First-principles data

short-circuited Mo(110)/Hf0.5Zr0.5O2(001)/Mo(110) capacitor with a polar Pca2_1 film, 8 cation planes thick, ordered alloy, bcc Mo strained to fit the film, abrupt single-domain model, polarization counted from cubic fluorite, with Nb in place of all the outermost cations and 1/2 O added for each outermost cation at its top interface by PBEsol on r2SCAN+rVV10 geometries (remark: not checked against measurements; such voltages were far off in lab checks, mostly with the wrong sign) → (φn^top − φn^bottom)/e at zero displacement field 0.31 V